Formula & Symmetry & Functional & Remark & Result \\
\hline
Au$_{3}$In$_{2}$Bi & Cmcm, No. 63 & DFT-r2SCAN & - & spectral width of the indefinite-permittivity range 0.00 eV; average interband dielectric loss factor ε″ over the 800–2500 nm band 61 \\
C$_{14}$H$_{20}$Cl$_{2}$N$_{4}$O$_{4}$ & P$\bar{1}$, No. 2 & r²SCAN+rVV10 & - & heat of formation -0.2 eV per atom \\
C$_{10}$H$_{15}$LiO$_{2}$S & P$\bar{1}$, No. 2 & r²SCAN+rVV10 & - & elastic constant C$_{45}$ 1.9 GPa; elastic constant C$_{46}$ 0.0 GPa; elastic constant C$_{56}$ 0.9 GPa \\
Hf$_{2}$TaN$_{4}$ & Fd$\bar{3}$m, No. 227 & DFT-r2SCAN & - & Hf 5d partial density of states at the Fermi level per eV per Hf atom 0.78; Ta 5d partial density of states at the Fermi level per eV per Ta atom 0.68; N 2p partial density of states at the Fermi level per eV per N atom 0.087 \\
Ca$_{2}$HgSb & Amm2, No. 38 & r²SCAN+rVV10 & - & spectral width of the indefinite-permittivity range 1.03 eV; average interband dielectric loss factor ε″ over the 800–2500 nm band 3.8 \\
TlBa5I5 & C2/m & r²SCAN+rVV10 & - & atomic volume 48 Å3/atom \\
Sr$_{3}$Co$_{4}$Ge$_{4}$ & I$\bar{4}$3m, No. 217 & DFT-r2SCAN & metallic, and in good metals electrons carry most of the heat & Pugh's ratio B/G 1.50; v$_{l}$ 4.70 km/s; v$_{t}$ 2.79 km/s; average sound speed v$_{avg}$ 3.09 km/s; Θ$_{D}$ 344 K; κ$_{min}$ 0.80 W/m-K \\
TiSnSe$_{2}$ & P$\bar{6}$m2, No. 187 & DFT-r2SCAN & - & DOS at E$_{F}$ with SOC 0.41 per eV per atom \\
Rb$_{2}$CdP$_{2}$O$_{7}$ & P2$_{1}$/c, No. 14 & DFT-r2SCAN & - & O 2p orbital occupancy per atom 5.1; oxygen 2p band centre (filled states only, valence band top at zero) -2.50 eV \\
C₁₀H₁₈Cl₃EuN₂O₅ & P1̄ & r²SCAN+rVV10 & - & μ_0M_s 0.17 T \\
NiCu$_{2}$Al$_{3}$ & Cmmm, No. 65 & DFT-r2SCAN & - & atomic volume 13 Å3/atom \\
CaCu(CO$_{3}$)$_{2}$ & P$\bar{1}$, No. 2 & r²SCAN shifted to the HSE06 gap & - & E$_{onset}$ (direct absorption, α = 1/μm) 4.11 eV; computed absorption onset relative to the band gap 0.29 eV; E$_{onset}$ (direct absorption, α = 10/μm) 4.81 eV; direct absorption coefficient at 589 nm 0.00 per μm; ideal PCE at 0.5 μm absorber thickness (direct transitions only) 0.0 % \\